Simulation summary

orthorhombic Mn2Co3Al (#65), +1% strain along the [001] axis, no transverse cell relaxation
functional: DFT (PBEsol)
average nearest-neighbor distance: 2.430 angstrom
shortest center-to-vertex distance in the Al coordination polyhedron: 2.442 angstrom
d_max from Al to its first coordination shell: 2.870 angstrom

tetragonal NaCd2InSe4 (#121), same cell size and shape as AgCd2InSe4
functional: DFT (PBEsol)
average nearest-neighbor distance: 2.595 angstrom
mean distance between the sodium site and the 4 closest atoms: 2.713 angstrom

cubic ScHfCoNi (#216), strained +2.25% in shear between [001] and [110]
functional: DFT (r2SCAN)
average nearest-neighbor distance: 2.684 angstrom
shortest center-to-vertex distance in the Sc coordination polyhedron: 2.684 angstrom
d_max from Sc to its first coordination shell: 2.743 angstrom

LaClAt2 (R3m), +3% biaxial strain in the (0001) plane, other dimensions held
functional: HSE06+D3
average nearest-neighbor distance: 3.240 angstrom
shortest center-to-vertex distance in the Cl coordination polyhedron: 2.892 angstrom
d_max from Cl to its first coordination shell: 2.892 angstrom